Simulation summary

crystal & system & theory & remark & atoms-in-molecules (AIM) charge on Ru in the ground state [e] & Bader charge on core-ionised Ru, counting the hole's positive charge [e] \\
\hline
bare Ru(0001) & surface Ru atom (bonded to 9 Ru, and to C of the adsorbate; 0.1 Å above the adsorbate-free surface's top heavy atom; one of 2 alike) beside intact adsorbed W(CO)6, coverage 0.99 per nm² & r2SCAN on r2SCAN+rVV10 geometries & at best metastable, as a reacted form is lower & 0.07 & -0.23 \\